First-principles data

| formula | space group | system | method | remark | density of states within about 0.4 eV of the Fermi energy [states/eV per atom] |
|---|---|---|---|---|---|
| CGeSi2 | P-4m2 | P replacing C, 1 in 8 | LDA | - | 0.128 |
| Al4C5Hf2 | R-3m | neutral C monovacancy (next to 3 Al and 3 Hf), 33-atom cell | PW91 | - | 0.136 |
| nickel monoaluminide | R-3m | Zn replacing Al, 1 in 16 | LDA | - | 0.504 |
| Ti2GeSi3 | P2 | Bi substituting for Ge (site 1 of 2), 1 in 6 | r²SCAN | - | 0.328 |
| Os2Zr | P6_3/mmc | Sc replacing Zr, 1 in 12 | PBEsol | - | 0.897 |
| C15 Cr2Nb | - | - | r²SCAN | doubtful: the average over energy may be far from the value at the Fermi level itself, and can even change the other way | 0.918 |
| titanium monosilicide | Cmmm | Zr replacing Ti, 25% Zr | WC | - | 0.569 |
| Al4Mg3 | C2/m | Zn replacing Al (next to 6 Al and 6 Mg), 8.33% Zn | LDA | doubtful: the cells may differ in a second way, such as a distortion that only some of them made, so their differences needn't come from the stated change | 0.392 |
| Nb3CN2 | Amm2 | - | PBE | - | 0.264 |
| MoNbS3Se | P3m1 | - | PBE+D3(BJ) | doubtful | 0.376 |
| Nb2Se3 | P-1 | neutral Se interstitial, 30-atom cell | PBE | - | 0.442 |
| C3Hf4N | Pm-3m | Y replacing Hf (next to 4 C and 2 N), 25% Y | r²SCAN | - | 0.121 |
| Pd3Pt2NiSi3 | Pm | - | PBEsol | - | 0.235 |
| CHf2Sn MAX phase | - | - | WC | - | 0.354 |
| Ge3Si2Sn | P3m1 | neutral Sn monovacancy, 24-atom cell | LDA | - | 0.248 |
| carborundum | P6_3/mmc | neutral Si monovacancy, 36-atom cell | revPBE | doubtful | 0.250 |